We ran RPBE//rev-vdW-DF2 on SiH<sub>3</sub>SiH<sub>2</sub> on Rh(111) with 9.9 preadsorbed F atoms per nm² (lateral cell area: 1.01 nm²) (remark: the same calculation in rev-vdW-DF2 missed its lab check on clean surfaces) and found that its energy of formation from SiH<sub>4</sub>(g) and H<sub>2</sub>(g) is -1.14 eV.

We ran ωB97M-V//r2SCAN+rVV10 on NH<sub>2</sub> adsorbed on α-quartz SiO<sub>2</sub>(10-10) with 7.6 vicinal silanols per nm² (associative (non-dissociative) adsorption at 0.76 nm⁻²) (remark: the same calculation in r2SCAN+rVV10 missed its lab check) and found that its E<sub>slab</sub>+ads − E<sub>slab</sub> − E<sub>ads</sub>,free is -0.51 eV.

When the Y<sub>Al</sub>–B<sub>Al</sub> pair in aluminum nitride (charge +1, spin 1/2, about Cs symmetry, nucleus: Al with 4 N at 1.87 to 1.94 Å, 1.94 Å from the atom with the most spin) is calculated with PBEsol on HSE06 geometries (remark: the isotropic part lacks core polarization), the ²⁷Al Fermi contact coupling A<sub>iso</sub> is -19.0 MHz and the b(²⁷Al) = (A<sub>∥</sub> − A<sub>iso</sub>)/2 is 0.77 MHz.

We ran ωB97X-D3(BJ) on the prereaction complex for the ligand exchange Si(OCH3)4(g) + AlCl3(g) → SiCl(OCH3)3(g) + Al(CH3O)Cl2(g) (total electron spin 0) and found that its Si-O internuclear distance for the bond broken in going from reactants to products is 1.71 Å, its Mayer bond order for the silicon–oxygen bond that undergoes cleavage in the reaction is 0.89, its Al-Cl internuclear distance for the bond broken in going from reactants to products is 2.11 Å, its Mayer bond order for the aluminum–chlorine bond that undergoes cleavage in the reaction is 1.12, its Si-Cl bond distance (bond that forms during the reaction) is 3.49 Å and its Mayer bond order for the silicon–chlorine bond established in the course of the reaction is 0.04.